DFT results

pristine GaN (101̄0) facet, N atom (bonded to 3 H, and to Ga of the surface; donating an H bond to N) of intact adsorbed NH3, 1.01 nm⁻² coverage; r²SCAN+rVV10; shortest bond length N-H: 1.01 Å; longest bond length N-H: 1.05 Å; bond length N-Ga (to the surface): 2.05 Å; hydrogen-bond length from H to its acceptor (donated to N): 1.88 Å; height above the adsorbate-free surface's top heavy atom: 1.7 Å
SiO₂(101) (α-cristobalite, OSiMe3: 2.4 nm⁻², OH: 2.4 nm⁻²), N atom (in a molecule with no bond to the surface; bonded to 3 H; accepting an H bond from O, donating an H bond to O) of intact adsorbed NH3, 0.61 nm⁻² coverage; r²SCAN+rVV10 (remark: one of several forms of this termination); shortest bond length N-H: 1.01 Å; longest bond length N-H: 1.02 Å; hydrogen-bond length from H to its acceptor (accepted from O): 1.63 Å; hydrogen-bond length from H to its acceptor (donated to O): 2.16 Å; height above the adsorbate-free surface's top heavy atom: -1.9 Å